{"formula": "bare (111) face of copper", "case": "reaction [C6H6N]* + Si2Cl6 → Cl* + [C6H6N]Si(SiCl3)Cl2 at a full inhibitor layer of aniline (bound by aniline → C6H6N* + ½ H2; 5.4 per nm²), less one molecule per cell,, supercell area of 1.48 nm²", "xc": "optB88-vdW//r2SCAN+rVV10", "remark": "not checked against measurements", "reaction energy before product desorption, relative to the separated reactants [eV]": -1.54}
{"formula": "NH₂/NH-terminated amorphous Si₃N₄ (4.3 NH₂/nm², 4.3 NH/nm²)", "case": "reaction N-H* + Rh(acac)3 → N-Rh(acac)2* + Hacac (Rh(acac)3 = tris(acetylacetonato)rhodium), supercell area of 2.33 nm²", "xc": "optB88-vdW//r2SCAN+rVV10", "remark": "not checked against measurements; its edge-sharing tetrahedra may be unusually reactive; one patch of a glass that a learned potential made; the slab has a lower form", "reaction energy before product desorption, relative to the separated reactants [eV]": -0.40, "reaction energy from the separated reactants to the separated products [eV]": 0.91, "gaseous product desorption energy [eV]": 1.31}
{"formula": "bare (110) face of tungsten", "case": "reaction Mo(NMe2)4 → Mo(NMe2)3* + NMe2* (Mo(NMe2)4 = tetrakis(dimethylamido)molybdenum) at a full inhibitor layer of aniline (bound by aniline → C6H6N* + ½ H2; 2.7 per nm²), less one molecule per cell,, supercell area of 1.48 nm²", "xc": "rev-vdW-DF2//r2SCAN+rVV10", "remark": "not checked against measurements", "reaction energy before product desorption, relative to the separated reactants [eV]": -0.27}
{"formula": "bare amorphous HfO2", "case": "reaction RuCp2 → Ru(C5H5)* + C5H5* (RuCp2 = bis(cyclopentadienyl)ruthenium), 1.19 nm² cell", "xc": "ωB97M-V//r2SCAN+rVV10", "remark": "not checked against measurements; one patch of a glass that a learned potential made", "reaction energy before product desorption, relative to the separated reactants [eV]": -0.92}
{"formula": "Si(100)-(2×1) surface with one NH₂ and one H per dimer and all NH₂ groups aligned on one side of the row", "case": "reaction Ru(tmm)(CO)3 → Ru(tmm)(CO)2* + CO (Ru(tmm)(CO)3 = tricarbonyl(trimethylenemethane)ruthenium) at a full inhibitor layer of butanethiol (bound by BuSH + NH2* → C4H9S* + NH3; 3.4 per nm²), supercell area of 1.18 nm²", "xc": "optB88-vdW//r2SCAN+rVV10", "remark": "not checked against measurements", "reaction energy before product desorption, relative to the separated reactants [eV]": 1.41, "reaction energy from the separated reactants to the separated products [eV]": 0.92}
{"formula": "bare (0001) face of ruthenium", "case": "reaction [C5H14NSi]* + HfCp2Me2 → Me* + [C5H14NSi]Hf(C5H5)2Me* (HfCp2Me2 = bis(cyclopentadienyl)dimethylhafnium) at a full inhibitor layer of (dimethylamino)trimethylsilane (bound by SiMe3(NMe2) → SiC5H14N* + ½ H2; 1.9 per nm²), less one molecule per cell,, supercell area of 1.57 nm²", "xc": "optB88-vdW//r2SCAN+rVV10", "remark": "not checked against measurements", "reaction energy before product desorption, relative to the separated reactants [eV]": -0.25}
{"formula": "clean (100) surface of TiN", "case": "reaction MoCl5 → MoCl4* + Cl* at a full inhibitor layer of benzaldehyde (bound by benzaldehyde → benzaldehyde*; 2.2 per nm²), less one molecule per cell,, supercell area of 1.78 nm²", "xc": "optB88-vdW//r2SCAN+rVV10", "remark": "not checked against measurements; its electronic state is in doubt; other bonds change too; the inhibitors move aside, over an unknown barrier", "reaction energy before product desorption, relative to the separated reactants [eV]": -5.33}
{"formula": "hydroxylated rutile-type SnO₂(110) with 4.7 μ1-OH and 4.7 μ2-OH per nm²", "case": "reaction O-H* + HfCl4 → O-HfCl3* + HCl, supercell area of 1.29 nm²", "xc": "rev-vdW-DF2//r2SCAN+rVV10", "remark": "not checked against measurements; sensitive to the slab's thickness", "reaction energy before product desorption, relative to the separated reactants [eV]": -0.86, "reaction energy from the separated reactants to the separated products [eV]": -0.49, "gaseous product desorption energy [eV]": 0.37}
{"formula": "methylated a-SiO₂ slab modeling SiOCH, bearing 2.8 Si-CH₃ groups and 1.4 OH groups per nm²", "case": "reaction O-H* + NiCp2 → O-Ni(C5H5)* + CpH (NiCp2 = bis(cyclopentadienyl)nickel), supercell area of 1.45 nm²", "xc": "rev-vdW-DF2//r2SCAN+rVV10", "remark": "not checked against measurements; one patch of a glass that a learned potential made; the slab may have a lower form", "reaction energy from the separated reactants to the separated products [eV]": 0.40, "net reaction energy with reactants and products at infinite separation and the surface annealed [eV]": 0.29}
{"formula": "bare (111) face of platinum", "case": "reaction Ru(tmm)(CO)3 → C7H5O3Ru* + H* (by C-H scission; Ru(tmm)(CO)3 = tricarbonyl(trimethylenemethane)ruthenium) at a full inhibitor layer of 3-hexyne (bound by hexyne → C6H9* + ½ H2; 3.0 per nm²), supercell area of 1.67 nm²", "xc": "rev-vdW-DF2//r2SCAN+rVV10", "remark": "not checked against measurements", "reaction energy before product desorption, relative to the separated reactants [eV]": 1.83}
{"formula": "wurtzite-structure (B4) CoO(0001) with 5.7 bridging OH per nm², standing in for the native oxide of cobalt", "case": "reaction O-H* + HfCl4 → O-HfCl3* + HCl at a full inhibitor layer of (dimethylamino)trimethylsilane (bound by SiMe3(NMe2) + H* → SiC3H9* + C2H7N; 2.8 per nm²), supercell area of 1.40 nm²", "xc": "r2SCAN+rVV10", "remark": "not checked against measurements; other bonds change too; the inhibitors move aside, over an unknown barrier", "reaction energy from the separated reactants to the separated products [eV]": -0.06}
{"formula": "clean WC(0001) (W-terminated)", "case": "reaction HfCp(NMe2)3 → C11H22HfN3* + H* (by C-H scission; HfCp(NMe2)3 = (cyclopentadienyl)tris(dimethylamido)hafnium), supercell area of 0.88 nm²", "xc": "RPBE//r2SCAN+rVV10", "remark": "not checked against measurements", "reaction energy before product desorption, relative to the separated reactants [eV]": -0.85}